Calculated properties

At the DFT (r2SCAN) level, CdPH (Ama2) shows an electron effective mass m_e* along the a direction of 0.18 m₀, a b-axis electron effective mass of 0.21 m₀ and a m_e*[001] of 0.21 m₀.
According to r²SCAN+rVV10 shifted to the HSE06 gap, K2Hg3Si2S8 (C2, monoclinic) has a computed energy difference ΔE (absorption onset minus band gap) of 0.91 eV, a photon energy hν at the 10 per micron onset of direct absorption of 3.59 eV, a coefficient of direct absorption for 589 nm light of 0.00 per μm and a photovoltaic efficiency limit of a 0.5 μm film from direct optical transitions of 1.5 %.
At the DFT (r2SCAN) level, Zr2TiNiPd3As4 (Pm) shows a ΔH_f of -0.84 eV per atom.
According to hybrid DFT (HSE06), CuMgCoO4 (Imma, orthorhombic) has a max. abs. magnetic moment per Cu atom (within atomic spheres) of 1.10 Bohr magnetons and a max. abs. magnetic moment per O atom (within atomic spheres) of 0.28 Bohr magnetons.
At the r²SCAN+U level, CaCo2Si4O12 (C2) shows an electron effective mass m_n* (density of states) of 6.2 m₀, an effective DOS N_c (T = 300 K) of 3.9e+20 cm⁻³, a separation between the lowest conduction band and the next one of the same spin of 0.18 eV, an energy of the opposite-spin conduction band minimum above the CBM of 0.38 eV, a hole effective mass m_h* of 2.9 m₀ and a hole density-of-states effective mass of 3.3 m₀.
According to DFT (r2SCAN), CsNb(PO4)2 (C2/m, monoclinic) has a hole effective mass along [010] of 2.3 m₀, a hole eff. mass (7° from [10−1]) of 14 m₀ and a hole eff. mass (8° from [101]) of 21 m₀.
According to DFT (r2SCAN), FePt5Sb (P4/mmm, tetragonal) has a 3d-projected local density of states at the Fermi level per eV per iron atom of 0.68, a 5d-projected local density of states at the Fermi level per eV per platinum atom of 0.21, a 5s-projected local density of states at the Fermi level per eV per antimony atom of 0.024 and a 5p-projected local density of states at the Fermi level per eV per antimony atom of 0.11.
According to DFT (r2SCAN), YCoIn2 (Cmcm, orthorhombic) has a logarithmic volume derivative of the magnetic moment of 1.37 and a bulk modulus under hydrostatic loading of 74.9 GPa.
At the DFT (r2SCAN) level, ZrAu5 (P-62m) shows a distance between nearest gold atoms of 2.84 angstrom and a shortest Zr–Au bond length of 2.90 angstrom.
At the r²SCAN+U level, Tl3UCl6 (P21/c, monoclinic) shows a ΔH_f of -1.62 eV per atom.
According to hybrid DFT (HSE06), La2AtBr5 (Pm, monoclinic) has a computed min. direct gap of 3.89 eV, a computed E_g (with SOC) of 3.31 eV and a computed lowest direct bandgap including spin-orbit interaction of 3.31 eV.
According to DFT (r2SCAN), post-perovskite MgGeO3 has an average QTAIM atomic volume of Mg of 4.7 Å^3, an average QTAIM atomic volume of Ge of 6.0 Å^3 and an average QTAIM atomic volume of O of 11.6 Å^3.
According to DFT (r2SCAN), CeAg2In Heusler compound has a σ_abs/V for a small spherical nanoparticle in water at λ = 400–700 nm of 20 μm²/μm³ and a σ_abs/V for a small spherical nanoparticle in water at λ = 700–1350 nm of 6.0 μm²/μm³.
According to r²SCAN+U, Ba2YCr3O8 (P4/mmm, tetragonal) has a plasma energy of 1.17 eV, an rms electron group velocity at E_F of 2.42 ×10⁵ m/s, an interconnect figure of merit ρλ of 102 ×10⁻¹⁶ Ω m², an ω_p,min of 0.55 eV, a largest principal plasma frequency of 1.38 eV and a ρλ product along the best axis of 71.7 ×10⁻¹⁶ Ω m².
At the DFT (r2SCAN) level, FeRu5Al4 (P4/mmm, tetragonal) shows a shortest Fe–Ru bond length of 2.56 angstrom and a shortest Ru–Al bond length of 2.56 angstrom.
According to hybrid DFT (HSE06), FrTlCl3 (R-3) has a computed bandgap of 1.60 eV.